GaAs, N-on-As substitution, charge 0, atom: Ga with 1 N at 2.07 Å and 3 As at 2.50 to 2.51 Å, 2.1 Å from the defect / HSE06 ΔSCF on r²SCAN geometries (remark: such values missed their lab check, which had only other elements; one k-point can split like atoms by about 0.3 eV) / Ga 2p core-level binding energy shift from the defect-free crystal: 0.31 eV
clean Mo(110) surface versus an a-SiO2 surface with 4.1 OH groups per nm², initial uptake of tricarbonyl(trimethylenemethane)ruthenium after the inhibitor ethanol (100 Pa; a layer with a one-molecule gap in each cell wherever it stays), precursor pressure of 10 Pa / transition-state theory on r²SCAN+rVV10 (no better than guessing on published processes) (remark: this method missed its lab check on sticking probabilities; first steps on ideal surfaces, not a film's selectivity; one patch of a glass that a learned potential made; the reference surface relaxed to a lower form; the slab has a lower form; this approach missed its lab check on selectivity; uptake on Mo(110) is rough) / decadic logarithm of the uptake rate ratio r(Mo(110))/r(SiO2) at 150 °C: -3.4
atomic oxygen overlayer on the Ni/Si-terminated (010) surface of NiSi (b < a < c setting), cell cross-section 1.16 nm^2 / rev-vdW-DF2 (remark: the surface itself rearranges; at best metastable in rev-vdW-DF2; may be far too high, as forms that rebuild the surface were set aside) / surface work function at 17.3 adsorbates/nm²: 6.16 eV / mean atoms-in-molecules (Bader) net charge per adsorbate at 17.3 per square nanometre: -1.48 e
substitutional N on the O site in amorphous In-Zn-O (In:Zn = 1:1), on a fourfold-coordinated O site with Zn (1.92, 1.96, 2.04 Å) and In (2.21 Å) neighbors in the pristine host / HSE06 (relaxed in HSE06) (remark: a learned potential made the glass; not checked against measurements, and a related check on crystals missed; one site in one model) / (-/0) defect level below the bottom of the conduction band: 0.42 eV / (-/0) defect level above the top of the valence band: 1.59 eV
GaN (P63mc), ordered alloy with Fe on 1 of 8 Ga sites, wurtzite, charge-neutral Ga7FeN8 supercell, space group P3m1, uniaxial tension along [0001], other stress components relaxed / DFT-r2SCAN / energy relative to the unstrained structure at 1% tensile strain: 1.1 meV per atom / energy relative to the unstrained structure at 2.5% tensile strain: 7.4 meV per atom / energy relative to the unstrained structure at 5% tensile strain: 29.3 meV per atom / energy relative to the unstrained structure at 7.5% tensile strain: 64.2 meV per atom / energy relative to the unstrained structure at 10% tensile strain: 110.6 meV per atom / energy relative to the unstrained structure at 12.5% tensile strain: 165.4 meV per atom
amorphous InGaZnO4 with 6.9 OH groups/nm², surface O atom (bonded to H and Ga, and to Sn of the adsorbate; 1.1 Å below the adsorbate-free surface's top heavy atom) beside intact adsorbed Sn(NMe2)4, surface coverage 0.86 nm⁻² / r²SCAN+rVV10 (remark: one small patch, and a learned potential made the glass; the surface is metastable, as it has a lower form; at best metastable, as a reacted form is lower) / bonded O–H distance: 0.97 Å / bonded O–Ga distance: 1.98 Å / O–Sn(ads) bond length: 2.16 Å
amorphous indium gallium zinc oxide with an atomic ratio of In:Ga:Zn = 3:1:1, In atom (with a share of the trapped electrons; neighbours O at 2.14, 2.17, 2.20 and 2.34 Å; nearest metal Ga at 2.73 Å; 1.45 Å from the defect) at an O vacancy (charge 0; the missing O was bonded to 2 In, 1 Ga and 1 Zn; nearest metals In at 1.4 Å, Ga at 1.7 Å, Zn at 2.5 Å, In at 2.5 Å and In at 3.7 Å) / HSE06 on r²SCAN geometries (remark: such values missed their lab check, which had only other elements; a learned potential made the glass) / ¹¹⁵In quadrupole coupling C_Q (eQV_zz/h): -169 MHz / ηQ: 0.33
thermal ALD of RuAl on Al-terminated RuAl(100) from RuCp2, then AlH(CH3)2, doses: 10 Pa for 2 s then 100 Pa for 10 s, with 5 s purges / a mean-field microkinetic model on r²SCAN+rVV10//rev-vdW-DF2 (worse than guessing on published processes) (remark: this model missed its lab check; the model has no sink for the precursor's carbon, so any that stays limits growth; the cycles deposit an excess of the co-reactant's metal, with solid Al4C3 favoured; the co-reactant alone keeps depositing its own metal) / net GPC (Al, 300 °C): 2.6 atoms/nm² / net GPC (Ru, 300 °C): 0.030 atoms/nm²
saddle-point configuration for an inward H hop at the Si-terminated TaSi2(10-12) surface, hydrogen coverage 1.0 nm⁻², connecting the most favorable sites at most 2.15 Å and 2.15–4.3 Å beneath the surface / rev-vdW-DF2 / maximum displacement of the host atoms: 0.46 Å / elastic strain energy stored in the host lattice: 0.61 eV
MoNiP8 (P-31c), r2SCAN-relaxed structure / LAK / ballistic conductance per unit area across the (0001) plane: 0.0771 ×10¹⁵ S/m² / ballistic conductance per unit area across the (10-10) plane: 0.0468 ×10¹⁵ S/m² / ballistic conductance per unit area across the (11-20) plane: 0.0475 ×10¹⁵ S/m² / ballistic conductance per unit area across the (10-11) plane: 0.0562 ×10¹⁵ S/m²
gas-phase dissociative ionization e⁻ + Sn(acac)2 → Sn(acac) + acac⁺ (rearranged) + 2 e⁻, acac: acetylacetonato / r²SCAN-D4//ωB97X-D3(BJ) (remark: not checked against measurements) / 0 K thermochemical limit for the reaction: 11.97 eV
Cl2 on the chlorinated (-111) surface of monoclinic HfO2, carrying 2.3 terminal and 6.9 bridging Cl per nm², adsorbed as the whole molecule, 0.76 per square nanometre / rev-vdW-DF2//r²SCAN+rVV10 (remark: not checked against measurements) / adsorption energy, defined as E(adsorbate/surface) − E(surface) − E(free adsorbate): -0.30 eV
N_O-H complex near the amorphous Al2O3/bixbyite In2O3(001) interface, 7.2 Å inside the bixbyite In2O3 layer, measured from interface 1 / HISS (remark: one site in one model; includes a wider rearrangement of the stack; the passivant doesn't stay bonded at the defect; an unsure charge correction; not checked against measurements) / E_bind referenced to a free H atom (Fermi energy at the VBM of bixbyite-phase In2O3, positive if favorable): 5.56 eV
clean CoO(100) surface, reaction Co* + SiCl4(g) → [1 Si in Co's place, with 2 Cl adsorbed]* + CoCl2(g) at a top Co atom (originally bonded to 5 O), 1.42 nm^2 surface supercell / rev-vdW-DF2//r²SCAN+rVV10 (remark: not checked against measurements; its electronic state is in doubt) / conversion reaction energy: -2.00 eV
β-Si3N4(0001) with surface group densities of 6.0 nm⁻² (OH) and 6.0 nm⁻² (NH), reaction Mo(CO)6 → Mo(CO)5* + CO, surface cell area 1.50 nm², p = 10 Pa / transition-state theory on optB88-vdW//r²SCAN+rVV10 (remark: r2SCAN+rVV10 missed its lab check on sticking probabilities; the slab has a lower form) / log10(r_net / s⁻¹) per site at 150 °C, competing reactions neglected: -9.7 / log10(r_net / s⁻¹) per site at 250 °C, competing reactions neglected: -7.9 / log10(r_net / s⁻¹) per site at 350 °C, competing reactions neglected: -6.6 / log10(r_net / s⁻¹) per site at 450 °C, competing reactions neglected: -5.6
gas-phase dissociative ionization e⁻ + SiMe3(nPr) → SiMe3 + nPr⁺ (rearranged) + 2 e⁻ / PBE0-D3(BJ)//ωB97X-D3(BJ) (remark: not checked against measurements) / 0 K thermochemical limit for the reaction: 10.81 eV